| compound | symmetry | system | method | remark | result |
|---|---|---|---|---|---|
| K3NaP2O6F2 | P-3m1 | neutral F vacancy, 42-atom cell | r2SCAN+D3(BJ) | - | total spin magnetic moment of the cell 1 Bohr magnetons; maximum atom-resolved spin moment 0.104 Bohr magnetons |
| Ba4BiI5 | Immm | neutral Ba vacancy (6-fold site), 30-atom cell | r2SCAN meta-GGA | - | total spin magnetic moment of the cell 2 Bohr magnetons; maximum atom-resolved spin moment 0.593 Bohr magnetons |
| Mg3CdZn4O8 | C2 | Ni substituting for Zn (site 1 of 3), 1 in 8 | r2SCAN meta-GGA | - | total spin magnetic moment of the cell 2 Bohr magnetons; maximum atom-resolved spin moment 1.645 Bohr magnetons |
| fergusonite YNbO4 | C2/c | Ni substituting for Nb, 1 in 4 | DFT (PBEsol) | - | total spin magnetic moment of the cell 1 Bohr magnetons; maximum atom-resolved spin moment 0.328 Bohr magnetons |
| M-type TaYO4 | - | Br dopant on an O site (3-fold site), 1 in 16 | r2SCAN meta-GGA | - | total spin magnetic moment of the cell 1 Bohr magnetons |
| Cu2BaO2 | I4_1/amd, no. 141 | Hg dopant on a Cu site, 1 in 12 | r2SCAN meta-GGA | - | total spin magnetic moment of the cell 1 Bohr magnetons; maximum atom-resolved spin moment 0.186 Bohr magnetons |
| Na2HSI | P2_1/m, no. 11 | Cl dopant on a S site, 1 in 8 | r2SCAN meta-GGA | - | total spin magnetic moment of the cell 1 Bohr magnetons |
| MnCs2Se2 | Ibam, no. 72 | neutral F interstitial defect, 30-atom cell | r2SCAN meta-GGA | not the ground state | total spin magnetic moment of the cell 29 Bohr magnetons; maximum atom-resolved spin moment 4.448 Bohr magnetons |
| AlCr | Fd-3m, no. 227 | neutral antisite Cr on the Al sublattice, 32-atom cell | mBJ | doubtful | total spin magnetic moment of the cell 3 Bohr magnetons; maximum atom-resolved spin moment 2.199 Bohr magnetons |
| HfZrSn2S8 | P2/m | neutral Cu interstitial, 24-atom cell | SCAN+rVV10 | doubtful | total spin magnetic moment of the cell 0.406 Bohr magnetons; maximum atom-resolved spin moment 0.055 Bohr magnetons |
| CoAuNa2O4 | Amm2, no. 38 | F dopant on an O site (5-fold site), 1 in 16 | DFT (PBEsol) | not the ground state | total spin magnetic moment of the cell 9 Bohr magnetons; maximum atom-resolved spin moment 2.300 Bohr magnetons |
| NaLiBa2H6 | P4/mmm | Mg substituting for Na, 1 in 4 | MVS | doubtful | total spin magnetic moment of the cell 0.326 Bohr magnetons; maximum atom-resolved spin moment 0.008 Bohr magnetons |
| BiScBa2O6 | R-3, no. 148 | Cl dopant on an O site, 1 in 18 | WC | - | total spin magnetic moment of the cell 0.917 Bohr magnetons; maximum atom-resolved spin moment 0.149 Bohr magnetons |
| ordered Sn0.5Ge0.5O | P4/nmm, no. 129 | Al dopant on a Sn site, 1 in 8 | SCAN+rVV10 | - | total spin magnetic moment of the cell 0.999 Bohr magnetons; maximum atom-resolved spin moment 0.117 Bohr magnetons |
| B3 BeS | - | Ge dopant on a S site, 1 in 27 | r2SCAN+rVV10 | - | total spin magnetic moment of the cell 2 Bohr magnetons; maximum atom-resolved spin moment 0.460 Bohr magnetons |
| NaBrF2 | P63/mmc | Te substituting for Br, 1 in 8 | DFT-LDA | doubtful: the moment doesn't fit the electron count, so bands are partly filled on this k-mesh | total spin magnetic moment of the cell 0.656 Bohr magnetons; maximum atom-resolved spin moment 0.447 Bohr magnetons |
| tetragonal zircon BiVO4 | I41/amd | Br substituting for O, 1 in 24 | DFT (PBEsol) | - | total spin magnetic moment of the cell 1 Bohr magnetons; maximum atom-resolved spin moment 0.599 Bohr magnetons |
| TiRb2Cl4Br2 | I4/mmm, no. 139 | Se dopant on a Cl site, 1 in 16 | DFT (PBEsol) | - | total spin magnetic moment of the cell 1 Bohr magnetons; maximum atom-resolved spin moment 0.454 Bohr magnetons |
| Y2MgO4 | Imma, no. 74 | neutral antisite Mg on the Y sublattice (6-fold site), 28-atom cell | r2SCAN meta-GGA | - | total spin magnetic moment of the cell 1 Bohr magnetons; maximum atom-resolved spin moment 0.120 Bohr magnetons |
| ZrMnCu2S4 | Fmm2, no. 42 | Fe dopant on a Mn site, 1 in 4 | r2SCAN meta-GGA | - | total spin magnetic moment of the cell 1 Bohr magnetons; maximum atom-resolved spin moment 4.177 Bohr magnetons |
| Ca3MgO4 | Pmmm | N substituting for O (site 2 of 3), 1 in 16 | DFT (PBEsol) | - | total spin magnetic moment of the cell 1 Bohr magnetons; maximum atom-resolved spin moment 0.737 Bohr magnetons |
| Cu2Te2O5Cl2 | P-4 | Br substituting for Cl, 1 in 8 | r2SCAN meta-GGA | not the ground state | total spin magnetic moment of the cell 8 Bohr magnetons; maximum atom-resolved spin moment 0.659 Bohr magnetons |
| MoHfO4 | I4_1/amd, no. 141 | Bi dopant on a Mo site, 1 in 4 | WC | - | total spin magnetic moment of the cell 5 Bohr magnetons; maximum atom-resolved spin moment 1.440 Bohr magnetons |
| ordered Hf0.5Ti0.5F3 | Fm-3m, no. 225 | S dopant on a F site, 1 in 24 | HISS | - | total spin magnetic moment of the cell 7 Bohr magnetons; maximum atom-resolved spin moment 1.523 Bohr magnetons |
| Al6In2As7Sb | P3m1, no. 156 | Si dopant on an Al site (site 1 of 6), 1 in 18 | DFT (PBEsol) | doubtful | total spin magnetic moment of the cell 0.132 Bohr magnetons; maximum atom-resolved spin moment 0.022 Bohr magnetons |
| ordered Mg0.75Zn0.25O | P-43m, no. 215 | N dopant on an O site, 1 in 16 | N12 | - | total spin magnetic moment of the cell 1 Bohr magnetons; maximum atom-resolved spin moment 0.572 Bohr magnetons |
| Zn-kapellasite (H6Cu3ZnO6Cl2) | - | Fe dopant on a Cu site, 1 in 6 | r2SCAN+rVV10 | - | total spin magnetic moment of the cell 9 Bohr magnetons; maximum atom-resolved spin moment 3.721 Bohr magnetons |
| ilmenite SnCdO3 | - | Sc dopant on a Sn site, 1 in 8 | DFT (PBEsol) | - | total spin magnetic moment of the cell 1 Bohr magnetons; maximum atom-resolved spin moment 0.100 Bohr magnetons |
| orthorhombic TiBaO3 | - | Ce dopant on a Ba site, 1 in 6 | DFT (PBEsol) | doubtful | total spin magnetic moment of the cell 1.159 Bohr magnetons; maximum atom-resolved spin moment 0.872 Bohr magnetons |
| black ZnP2 | - | B dopant on a Zn site (site 1 of 2), 1 in 8 | mTASK | doubtful: the k-mesh, or the interpolation on it, may be too coarse | total spin magnetic moment of the cell 0.333 Bohr magnetons; maximum atom-resolved spin moment 0.037 Bohr magnetons |
| Al2Ru | I4/mmm, no. 139 | Ta dopant on a Ru site, 1 in 9 | r2SCAN+SOC | doubtful: the moment doesn't fit the electron count, so bands are partly filled on this k-mesh | total spin magnetic moment of the cell 2.659 Bohr magnetons; maximum atom-resolved spin moment 0.970 Bohr magnetons; magnitude of the largest atomic orbital magnetic moment 0.022 Bohr magnetons |
| VNaF4 | P2_1/c, no. 14 | Cl dopant on a F site (site 3 of 4), 1 in 32 | r2SCAN meta-GGA | - | total spin magnetic moment of the cell 16 Bohr magnetons; maximum atom-resolved spin moment 1.632 Bohr magnetons |